First-principles data

At the transition-state theory on HSE06-D3(BJ)//r²SCAN+rVV10 level, the reaction O-Ti(NMe2)3* + H2O → O-Ti(NMe2)2(OH)* + HNMe2 (co-reactant's ligand exchange; following O-H* + Ti(NMe2)4 → O-Ti(NMe2)3* + HNMe2; the grafted Ti is bonded to two O and one OH of the surface) on hydroxylated monoclinic ZrO₂ (001) with a bridging OH density of 7.5 nm⁻² (1.07 nm² supercell) (remark: r2SCAN+rVV10 missed its lab check on barriers; a higher saddle may lie on the way; a lower path may exist; the barrier may be largely the molecule's release from another site) shows a log10 of the rate constant of crossing the barrier in s⁻¹ (from the adsorbed state, 300 °C) of -2.5 and a log10 of the rate constant of crossing the barrier in s⁻¹ (from the adsorbed state, 400 °C) of -0.2.
At the ωB97M-V/C-PCM//B3LYP-D4 level, aqueous-phase scission of the silicon–oxygen bond in Si(OSiH₃)F₂-OSiH₃ (a molecular model for SiO₂) by the OH⁻ ion (microsolvated by 6 extra waters, 1 mol/L etchant, associative route) (remark: this method missed its lab check) shows a Gibbs energy barrier at 25 °C (largest rise from the reactants or any minimum reached first) of 70.2 kJ/mol and a log10 of the Eyring rate per bond in s⁻¹ (25 °C, 1 mol/L of etchant) of 0.5.
At the DFT-HSE06 level, the Ga-vacancy pair (Ga_Al–V_N) in wurtzite aluminium nitride (P6₃mc) (charge 0, spin 1/2, about C1 symmetry, nucleus: Al with 3 N at 1.88 to 1.91 Å, 3.09 Å from the atom with the most spin) (remark: the isotropic part lacks core polarization) shows a principal ²⁷Al hyperfine value (smallest in size) of 102 MHz, a principal ²⁷Al hyperfine value (middle in size) of 105 MHz and a principal ²⁷Al hyperfine value (largest in size) of 131 MHz.
At the DFT-r2SCAN level, a Ga atom (bonded to 4 O; 3.50 Å from the defect) at an O vacancy holding one H (charge +1; as H on metal; the missing O was bonded to 3 Ga; nearest metals Ga at 1.9 Å, Ga at 2.0 Å, Ga at 2.1 Å, Ga at 3.0 Å and Ga at 3.5 Å) in amorphous gallium zinc oxide with an atomic Ga:Zn ratio of 5:1 (remark: not checked against measurements; a learned potential made the glass; without the cell's charged background, about 0.2 eV higher per unit of positive charge; with the core hole its sign may differ) shows an initial-state Ga 1s binding-energy shift (relative to its element's mean in the defect-free film) of -0.28 eV and an initial-state Ga 1s binding-energy shift (relative to the same atom without the defect) of 0.04 eV.
According to DFT-PBEsol, the band of the Si-O stretch of OH bonded to Si (mixed with the bend of OH bonded to Si; motion of the slab's own bonds; 10 modes per cell) at the reacting site before the step O-H* + MoOCl4 → O-MoOCl3* + HCl on SiO₂(101) (α-cristobalite, 4.9 single silanols/nm²) (cell area 1.6 nm²) (remark: such values missed their lab check in r2SCAN+rVV10) has a harmonic wavenumber (intensity-weighted mean) of 913 cm-1.
According to r²SCAN+rVV10, tetragonal (P42/nmc) Hf0.5Zr0.5O2 with Ca on 6.25% of the cation sites and Ta on 12.5% of the cation sites (stress-free, one quasi-random Hf13Zr13Ta4Ca2O64 cell) (remark: not checked against measurements; the tetragonal cell is distorted, and is tetragonal only on average) has a shortest edge of the pseudocubic cell of 5.069 Å, a middle edge of the pseudocubic cell of 5.087 Å and a longest edge of the pseudocubic cell of 5.275 Å.
According to optB88-vdW//rev-vdW-DF2, MoO₂Br₂ adsorbed on the Si-terminated Mo₃Si(110) surface precovered with 8.9 Si atoms/nm² (surface cell area 1.35 nm²) (remark: the same calculation in rev-vdW-DF2 missed its lab check on clean surfaces; it may split as it lands) has a change in adsorption energy from the clean surface (positive if weaker) of 0.61 eV.
According to RPBE, the C-doped Σ13 (431)[1̄11] symmetric tilt grain boundary of bcc W (solute coverage of 0.98 nm⁻²) (remark: the same calculation in r2SCAN missed its lab check) has a segregation energy from its most stable site in bulk W (negative if bound) (most stable site) of -2.08 eV.
At the HISS level, an As dangling bond (backed by two Ga and one Al) with added SH near the interface of Al2O3 on As-terminated GaAs(001) (1.0 Å deep in GaAs, measured from interface 2, its As-terminated (001) bottom face adjoining Al₂O₃) (remark: one site in one model; shallow levels aren't counted; a lower structure may be missing; the passivant also bonds to other atoms) shows a stable charge across the gap of GaAs of 0.00 e.
According to HISS, C on Ga's site with added H near the interface of Al2O3 on cation-terminated In0.5Ga0.5As(001) (2.9 Å into the In0.5Ga0.5As from interface 1, the upper cation-terminated (001) face of In0.5Ga0.5As against Al2O3) (remark: one site in one model; includes a wider rearrangement of the stack; the defect moves or rebonds away from this site; not checked against measurements) has a passivation reaction energy (negative if exothermic) exchanging atoms with H2 molecules (Fermi level at mid-gap of In0.5Ga0.5As) of -1.30 eV.
According to r²SCAN+rVV10, a free-standing (101) film of 8 cation layers cut from polar orthorhombic (Pca21) HfO2 (polar axis c, with 3 HF taken up on each face per 36 Å² cell) (remark: not checked against measurements; it may have no barrier to the lower form; only metastable) has a change from the bulk in the spacing between cation layers 7 and 8 (counted from the polarization's positive face) of 4.8 %.
According to ωB97X-D3(BJ), the reactant complex of the gas-phase ligand exchange Sc(acac)3 + BH3 → ScH(acac)2 + BH2OC(CH3)(CHC(CH3)(O)) (singlet; acac: acetylacetonate) has a Sc-O distance (bond that the reaction breaks) of 2.13 Å, a Sc-O Mayer bond order (bond that the reaction breaks) of 0.79, a B-H distance (bond that the reaction breaks) of 1.21 Å, a B-H Mayer bond order (bond that the reaction breaks) of 0.97, a Sc-H distance (bond that the reaction forms) of 3.67 Å and a Sc-H Mayer bond order (bond that the reaction forms) of 0.00.